First-principles data

formula & space group & case & method & remark & calculated energy band gap [eV] & expt. \\
\hline
hexagonal lanthanum oxide & P-3m1 & - & LDA (VWN) & - & 3.73 & band gap = 6.0 eV \\
tetragonal BaPbHf$_2$O$_6$ & P4/mmm & applied [100]–[001] shear of +1.8% & DFT-PBEsol & - & 3.39 & - \\
rhombohedral PbSnSe$_2$ & R-3m & - & DFT-r2SCAN & doubtful: so small a gap may close between the k-points & 0.08 & - \\
trigonal Ga$_2$AlP$_3$ & P3m1 & - & mBJ & - & 2.45 & - \\
monoclinic Mn$_2$AlSb & P2$_1$ & uniaxial strain ∥ [001]: +2% & DFT-PBE & - & 0.00 & - \\
CuAlI$_4$ & - & two-dimensional (2D) nanosheet, in-plane ε$_{xx}$ = ε$_{yy}$ = +0.5% & DFT-PBE & - & 0.58 & - \\
tetragonal hafnium titanate (HfTiO$_4$) & P-4m2 & - & revPBE & - & 2.41 & HfTiO4 (orthorhombic, Pbcn): optical gap = 3.42 eV (film, annealed, indirect allowed transition, XPS Hf:Ti 0.38:0.62, optical absorption) \\
rock-salt BaTe & Fm-3m & +2.4% uniaxial strain along [001] & DFT-PBEsol & - & 1.44 & - \\
tetragonal SrCa$_2$F$_6$ & I4/mmm & (001) biaxial strain, ε = +1% & DFT-PBE & - & 6.80 & - \\
LiV2O4 & Fd-3m & +1.5% biaxial strain in the (001) plane & DFT-PBEsol & - & 0.00 & - \\
Al4TeSe2S & P3m1 & +1.5% shear strain between [1-100] and [0001] & HSEsol & - & 1.22 & - \\
tetragonal Cs$_2$ClBr & P4/mmm & - & DFT-HSE06 & - & 5.90 & - \\